DFT results

Formula  Theory  Remark  Diffusion barrier of the In_RhV_Rh pair [eV]
In migration in bulk fcc Rh  r²SCAN  this method missed its lab check  1.88